Computed values

crystal & symmetry & case & theory & remark & result \\
\hline
V5O12 & P1 & neutral lithium at an interstitial site (Li_i), 34-atom cell & SCAN+rVV10 & doubtful & computed width of the largest electronic gap close to EF 1.417 eV \\
Fr2NaRhF6 & Fm-3m & substitutional chlorine on the fluorine site (Cl_F), 1 in 18 & r²SCAN+D3(BJ) & - & computed width of the largest electronic gap close to EF 2.266 eV; computed E_LUMO − E_HOMO 2.266 eV \\